Co at the Σ27 (115)[1-10] symmetric tilt grain boundary in fcc Cu, substituting for Cu, 3.01 solute atoms per nm²
functional: LDA + Landauer transport
remark: the same calculation in r2SCAN missed its lab check on pure metals' clean boundaries; may depend on the cell's size; the solute hardly binds there; the solute's site lies off the boundary plane; the functionals differ widely on the added resistance; what a magnetic solute adds depends strongly on the functional; may not be converged; the boundary changed form in its last relaxation
AR_↑: 0.265 fΩ m²
specific resistance for spin-down electrons: 0.753 fΩ m²

a-SiO2 with a surface OH coverage of 4.1 per nm², reaction [C5H9O2]* + HfCp(NMe2)3 → NMe2* + [C5H9O2]Hf(C5H5)(NMe2)2 (HfCp(NMe2)3 = (cyclopentadienyl)tris(dimethylamido)hafnium) at a full inhibitor layer of pivalic acid (bound by tBuCOOH + OH* → C5H9O2* + H2O; 2.8 per nm²), cell footprint 1.45 nm², gas pressure set to 10 Pa
functional: transition-state theory on rev-vdW-DF2//r2SCAN+rVV10
remark: not checked against measurements; a spectator ligand has slipped on or left its metal; one patch of a glass that a learned potential made; the slab has a lower form; with estimated vibrations
log10 of net reaction events per site per second at 150 °C, disregarding competing reactions: -27.0
log10 of net reaction events per site per second at 250 °C, disregarding competing reactions: -23.0
log10 of net reaction events per site per second at 350 °C, disregarding competing reactions: -20.3

the aqueous cleavage of the Sn-N bond of Sn(OH)3-NHSn(OH)3 (a cluster model of the oxidised surface of a nitride of Sn) by OH⁻, 3 further explicit waters, etchant at 1 mol/L, hydrolysis
functional: LC-ωPBE-D3(BJ)/SMD//B3LYP-D4
remark: this method missed its lab check; the change with temperature is unreliable; the metal has fewer neighbors than in many solids, so may react far more easily than its film; the metal may hold too few waters; ωB97M-V's barriers on metals are below measured ones; forms with a further bridge, which can be much lower, were left out
log10 of the Eyring rate constant per bond (s⁻¹) at 80 °C and 1 M etchant: 4.8

gas-phase dissociative ionization e⁻ + InMe(CF3) → In(CF3) + CH3⁺ + 2 e⁻
functional: ωB97M-V//ωB97X-D3(BJ)
remark: not checked against measurements
thermodynamic threshold energy at 0 K: 10.71 eV

W [Im-3m, #229], screw dislocation with Burgers vector 1/2⟨111⟩, b = 1/2⟨111⟩, line direction ⟨111⟩, dislocation dipole array with core separation 24 Å
functional: DFT (PBEsol)
remark: not checked against measurements
dislocation core energy with the core cutoff radius set to b: 0.542 eV/Å
dislocation energy per unit length, including core and elastic contributions: 1.518 eV/Å
coefficient of ln(R/r_c) in the elastic energy per unit length: 0.600 eV/Å
excess volume per unit length of dislocation line: 2.1 Å³/Å

amorphous In-Ga-Zn-O (In:Ga:Zn = 2:1:1), O atom (bonded to 3 In and 1 Ga; 2.75 Å from the defect) at an O vacancy holding one H (charge +1; as H on metal; the missing O was bonded to 1 In and 2 Ga; nearest metals Ga at 1.8 Å, In at 2.0 Å, Ga at 2.7 Å, Zn at 3.2 Å and In at 3.3 Å)
functional: LAK on r2SCAN geometries
remark: such values missed their lab check; a learned potential made the glass
¹⁷O quadrupolar coupling constant C_Q: -1.79 MHz

Mo (110), bare, MoCl5 adsorbed on a full inhibitor layer of pivalic acid (bound by tBuCOOH → C5H9O* + O* + ½ H2; 2.6 per nm²), 1.54 nm² periodic slab model
functional: rev-vdW-DF2//r2SCAN+rVV10
remark: not checked against measurements; it binds more strongly between the inhibitors; the adsorbed precursor is ionized, so this holds only at about one per cell
molecular adsorption energy (negative if bound): -0.81 eV

RuAl(110) slab with Al/Ru termination and a NH adsorbate layer, periodic surface cell of 1.01 square nanometres
functional: rev-vdW-DF2
remark: not checked against measurements
average formation energy per adsorbate at a coverage of 1.0 nm⁻², relative to gas-phase NH3 and H2: -0.56 eV
average formation energy per adsorbate at a coverage of 3.9 nm⁻², relative to gas-phase NH3 and H2: -0.57 eV
average formation energy per adsorbate at a coverage of 5.9 nm⁻², relative to gas-phase NH3 and H2: -0.52 eV
average formation energy per adsorbate at a coverage of 7.9 nm⁻², relative to gas-phase NH3 and H2: -0.45 eV
average formation energy per adsorbate at a coverage of 9.9 nm⁻², relative to gas-phase NH3 and H2: -0.38 eV
average formation energy per adsorbate at a coverage of 11.8 nm⁻², relative to gas-phase NH3 and H2: -0.32 eV